Simulation summary

LAK run on CrBr3 [R-3], sheet, 2 layers finished: net moment = 0.8 μB per atom
r2SCAN+D4 run on Sb2S3 [R-3m, rhombohedral], 2D slab, 3-layer stack finished: cleavage energy = 0.2 J/m²
DFT-PBE run on ordered In0.5Ga0.5Te(11-20) surface [R-3m, rhombohedral], 8.3 Å thick (remark: doubtful: it includes the strain energy of another functional's geometry) finished: surface energy = 0.1 J/m²
MACE-MPA-0 (machine-learned potential) run on WVS4 [Pmmn, orthorhombic] (remark: doubtful: it includes the strain energy of another functional's geometry) finished: energy of formation = -0.8 eV per atom